ordered Si0.5Ge0.125Sn0.375 in P2, #3, +0.75% shear strain between [001] and [010] by LDA => strain energy 0.228 meV atom⁻¹, shear stress σs 0.396 GPa
Sn2Ge3Si7 in Cm, +3% uniaxial strain along [001] by r2SCAN => electronic DOS in a window of about ±0.4 eV centered on the Fermi energy 0.169 states/eV per atom, strain energy 9.406 meV atom⁻¹, stress along the uniaxial loading direction (positive for tension) 4.373 GPa
AlTi2C MAX phase by BLYP => atomic volume 14.5 Å³/atom
InAlN2 in P-4m2 by PBE => ΔE relative to P-6m2 -315.3 meV atom⁻¹
VO2 in I41/amd by HSE06 => net spin moment 0.33 μ_B/atom
TiMoS4 in P-6m2 by PBE+D3(BJ) => modulus of rigidity (Hill average) 31.60 GPa, Young's modulus (Voigt–Reuss–Hill average) 79.88 GPa, single-crystal elastic constant C11 187.7 GPa, single-crystal elastic constant C12 59.77 GPa, single-crystal elastic constant C13 11.02 GPa, single-crystal elastic constant C33 61.86 GPa
SnWO5 in Pmn21 by PBE => atomic volume 14.5 Å³/atom
germanium selenide, free-standing 2D crystal, +1% biaxial strain in its plane by r2SCAN => computed energy gap 2.56 eV
marcasite-type nickel diarsenide, +3.6% uniaxial strain along [010], other dimensions held by PET-OMat-S (machine-learned potential) => strain energy 15.58 meV atom⁻¹, stress along the uniaxial loading direction (positive for tension) 7.953 GPa
γ′-Fe4C in Pm-3m, #221 by PBEsol => ΔEf 0.09 eV atom⁻¹
NaMoS3 in Pm-3m by PET-MAD-S 1.6 (machine-learned potential) => atomic volume 21.3 Å³/atom
W6C5 in C2/m, #12 by PET-OMat-S (machine-learned potential) (remark: without LO-TO splitting) => highest optical phonon frequency at Γ 710 1/cm
ordered Ge1.5Si1.5N4 in Pm, #6, +1.5% uniaxial strain along [100] by HSE06@PBE => computed minimum vertical band gap 4.563 eV
TiNb3O8 in C222, #21 by WC => ΔEf -2.84 eV atom⁻¹
ordered Cd0.25Mg0.25Zn0.5Se in P-42m, #111, +2.4% biaxial strain in the (110) plane by PBE => strain component in the direction normal to (110) -1.787 %
GeTiO4 in P-4m2, on the lattice of GeSnO4 by PBEsol => lowest zone-center optical phonon frequency (negative if imaginary) 116.0 1/cm, mean electronic dielectric constant ε∞ 6.671
ordered ScTa0.5Nb0.5O4 in P2, #3, -2.25% uniaxial strain along [001] by r²SCANh => computed energy gap 5.08 eV
NbVW2 in Cm by WC (remark: doubtful: it includes the strain energy of another functional's geometry) => relative energy taking the P2/m atomic ordering with 50% unlike-species pairs as zero -1.016 meV atom⁻¹
Sr2CaTi3O9 in Cmmm, +2% uniaxial strain along [010] by MACE-MPA-0 (machine-learned potential) => atomic volume 12.2 Å³/atom
GaIn2BP4 in Cm, at 4 GPa by PBEsol => atomic volume 19.5 Å³/atom
Al2NiRu in P4mm, #99, +1.5% uniaxial strain along [001], other dimensions held by PBE => electronic DOS in a window of about ±0.4 eV centered on the Fermi energy 0.481 states/eV per atom, strain energy 2.595 meV atom⁻¹, stress along the uniaxial loading direction (positive for tension) 4.397 GPa
Zn5CdS6 in P3m1, #156, +3% biaxial strain in the (0001) plane by PBEsol => lattice parameter a 3.942 Å, cell length c 18.62 Å, volumetric mass density 4.186 g/cm³, average nearest-neighbor distance ⟨dNN⟩ 2.347 Å, minimum distance from Zn to its nearest neighbors 2.324 Å, first-shell Zn bond distance (max.) 2.380 Å
Li2MgSi2O6 in R-3, at 9 GPa by PBE+D3 => average electron effective mass 0.51 m_e
NiCoSi2 in Pmn21, #31, +1.12% shear strain between [001] and [010] by GFN1-xTB (tight binding) => strain energy 0.494 meV atom⁻¹, shear stress σs 1.088 GPa
Ti4C3N in Pm-3m, #221, +3% uniaxial strain along [001] by PBEsol => atomic volume 9.9 Å³/atom
ordered PbSe0.5Te0.5 in R-3m, #166 by PET-OMat-S (machine-learned potential) (remark: without LO-TO splitting) => highest optical phonon frequency at Γ 119 1/cm
RhSrBaO4 in I4mm, #107 by PBE (remark: doubtful) => net spin moment 0.15 μ_B/atom
Al2GaYN4 in P-42m, #111, on the lattice of InGaAl2N4 by PBEsol => average electron effective mass 0.25 m_e
Ti3NbO8 in Immm, #71 by PBE (remark: doubtful: it includes the strain energy of another functional's geometry) => ΔEf -2.88 eV atom⁻¹
ordered Ta0.5Nb0.5P in Imm2, #44 by PET-OMAD-S (machine-learned potential) => modulus of rigidity (Hill average) 101.1 GPa, Young's modulus (Voigt–Reuss–Hill average) 257.4 GPa, Poisson's ratio from the Hill-averaged bulk and shear moduli 0.273, longitudinal wave velocity of the polycrystalline aggregate 6.000 km s⁻¹, speed of sound (shear waves, polycrystal) 3.354 km s⁻¹, elastic-constant Debye temperature TD 445.8 K
Sn4SiGe5 in Imm2 by GFN1-xTB (tight binding) => atomic volume 27.2 Å³/atom
L12 Ni3Mn in Pm-3m, #221 by PBEsol => lattice parameter a 3.504 Å, volumetric mass density 8.913 g/cm³, average nearest-neighbor distance ⟨dNN⟩ 2.478 Å [lab value: a = 3.58 Å (cP4)]